formula & space group & case & theory & remark & result & measured \\
\hline
LiPbLaHf3O9 & P3m1 & - & MACE-MPA-0 (machine-learned potential) & - & lowest optical-branch frequency at the BZ center (negative for an imaginary mode) -156.4 cm⁻¹ & - \\
CuAlI4 & - & 2D form, biaxial strain ε_∥ = +1% & MACE-MPA-0 (machine-learned potential) & - & lowest optical-branch frequency at the BZ center (negative for an imaginary mode) -31.97 cm⁻¹ & - \\
Mg2SbBr & R-3m & - & MACE-MPA-0 (machine-learned potential) & - & lowest optical-branch frequency at the BZ center (negative for an imaginary mode) -46.26 cm⁻¹ & - \\
fluorite-type CoSi2 & Fm-3m & - & GFN1-xTB (tight binding) & - & lowest optical-branch frequency at the BZ center (negative for an imaginary mode) 307.2 cm⁻¹ & - \\
Mn3Fe3Ni2 & P4mm & - & MEAM (force field) & - & lowest optical-branch frequency at the BZ center (negative for an imaginary mode) 99.83 cm⁻¹ & - \\
Bi2O3 & P-3m1 & external pressure of 4.5 GPa & DFT (PBE) & - & lowest optical-branch frequency at the BZ center (negative for an imaginary mode) 66.32 cm⁻¹ & - \\
TiWO4 & Cmmm & - & DFT (PBE) & - & lowest optical-branch frequency at the BZ center (negative for an imaginary mode) 148.8 cm⁻¹ & - \\
TaSiC2 & P3m1 & - & SevenNet-l3i5 (machine-learned potential) & - & lowest optical-branch frequency at the BZ center (negative for an imaginary mode) 33.54 cm⁻¹ & - \\
LaRu2Si2 & I4/mmm & - & SevenNet-0 (machine-learned potential) & - & lowest optical-branch frequency at the BZ center (negative for an imaginary mode) 76.32 cm⁻¹ & - \\
CdZnSSe & P3m1 & - & DFT (PBEsol) & - & lowest optical-branch frequency at the BZ center (negative for an imaginary mode) 46.76 cm⁻¹ & - \\
MnNiF4 & Cmmm & - & PET-OMat-S (machine-learned potential) & - & lowest optical-branch frequency at the BZ center (negative for an imaginary mode) 60.23 cm⁻¹ & - \\
InS & - & sheet & PBE+D4 & - & lowest optical-branch frequency at the BZ center (negative for an imaginary mode) 43.78 cm⁻¹ & - \\
ScAlP2 & P3m1 & external pressure of 4 GPa & DFT (PBE) & - & lowest optical-branch frequency at the BZ center (negative for an imaginary mode) 60.14 cm⁻¹; mean electronic dielectric constant ε_∞ 8.883; static refractive index n(0) averaged over directions 2.981 & - \\
WMoS2Se2 & P3m1 & +2.4% (0001) biaxial strain & GFN1-xTB (tight binding) & - & lowest optical-branch frequency at the BZ center (negative for an imaginary mode) 20.23 cm⁻¹ & - \\
Ti2SSe3 & P3m1 & - & GFN1-xTB (tight binding) & doubtful: it relaxed to a cell whose proportions differ from the given one's by over 8% & lowest optical-branch frequency at the BZ center (negative for an imaginary mode) -35.38 cm⁻¹ & - \\
YInN2 & R-3m & on the lattice of ScInN2 & DFT (PBEsol) & - & lowest optical-branch frequency at the BZ center (negative for an imaginary mode) 142.3 cm⁻¹; mean electronic dielectric constant ε_∞ 8.194 & - \\
TaNbBi2 & Imm2 & - & PET-OMAD-S (machine-learned potential) & - & lowest optical-branch frequency at the BZ center (negative for an imaginary mode) 82.50 cm⁻¹ & - \\
In2TeSe & - & 2D form, biaxial strain ε_∥ = +1% & DFT (PBE) & - & lowest optical-branch frequency at the BZ center (negative for an imaginary mode) 31.91 cm⁻¹ & - \\
InAlN2 & P3m1 & +2% uniaxial strain along [0001] & DFT (LDA) & - & lowest optical-branch frequency at the BZ center (negative for an imaginary mode) 146.3 cm⁻¹ & - \\
MnFe2Co3 & Cmmm & - & MEAM (force field) & - & lowest optical-branch frequency at the BZ center (negative for an imaginary mode) 72.62 cm⁻¹ & - \\
δ′-NbN & P6_3/mmc & - & PET-OMAD-S (machine-learned potential) & - & lowest optical-branch frequency at the BZ center (negative for an imaginary mode) 184.9 cm⁻¹ & - \\
rock-salt LaP & Fm-3m & +3% (001) biaxial strain & PET-OMAD-S (machine-learned potential) & - & lowest optical-branch frequency at the BZ center (negative for an imaginary mode) 98.31 cm⁻¹ & - \\
HfTiO4 & P4/mmm & - & DFT (r2SCAN) & - & lowest optical-branch frequency at the BZ center (negative for an imaginary mode) -318.3 cm⁻¹; mean electronic dielectric constant ε_∞ 6.886; static refractive index n(0) averaged over directions 2.624 & HfTiO4 (orthorhombic, Pbcn): refractive index 2.2 (film, at 550 nm, annealed, XPS Hf:Ti 0.38:0.62) \\
ScAl2N3 & Immm & at the lattice parameters of GaAl2N3 & DFT (PBEsol) & - & lowest optical-branch frequency at the BZ center (negative for an imaginary mode) 250.1 cm⁻¹; mean electronic dielectric constant ε_∞ 6.891; static refractive index n(0) averaged over directions 2.625 & - \\
NbSiC2 & P3m1 & - & SevenNet-l3i5 (machine-learned potential) & - & lowest optical-branch frequency at the BZ center (negative for an imaginary mode) 36.31 cm⁻¹ & - \\
NaSb & Fd-3m & - & DFT (PBE) & - & lowest optical-branch frequency at the BZ center (negative for an imaginary mode) -117.7 cm⁻¹ & - \\
SiO2 & P3121 & - & DFT (LDA) & - & lowest optical-branch frequency at the BZ center (negative for an imaginary mode) 128.8 cm⁻¹; mean electronic dielectric constant ε_∞ 2.530; static refractive index n(0) averaged over directions 1.591; birefringence (n_e − n_o) 0.011 & electronic permittivity 2.4 (α-quartz), refractive index 1.544 (quartz, optical frequencies), size of the birefringence 0.009 (quartz, amethyst quartz) \\
WMoSeTe3 & P3m1 & -1.5% biaxial strain in the (0001) plane & rev-vdW-DF2 & - & lowest optical-branch frequency at the BZ center (negative for an imaginary mode) 25.16 cm⁻¹ & - \\
GaAlAsSb & R3m & - & DFT (PBEsol) & - & lowest optical-branch frequency at the BZ center (negative for an imaginary mode) 48.13 cm⁻¹ & - \\
ZrNCl & - & sheet, +1.2% biaxial strain in its plane & CHGNet 0.3.0 (machine-learned potential) & - & lowest optical-branch frequency at the BZ center (negative for an imaginary mode) 42.33 cm⁻¹ & - \\
InAlNSb & P-4m2 & - & DFT (PBEsol) & - & lowest optical-branch frequency at the BZ center (negative for an imaginary mode) 23.53 cm⁻¹ & - \\
anatase TiO2 & I41/amd & -3% biaxial strain in the (001) plane & DFT (PBE) & - & lowest optical-branch frequency at the BZ center (negative for an imaginary mode) 142.3 cm⁻¹; mean electronic dielectric constant ε_∞ 6.522; static refractive index n(0) averaged over directions 2.554; birefringence (n_e − n_o) -0.134 & unstrained TiO2 (anatase, I41/amd): electronic permittivity 6.25 (at 600 nm), refractive index 2.5 (rounded value), size of the birefringence 0.073 (at 589 nm) \\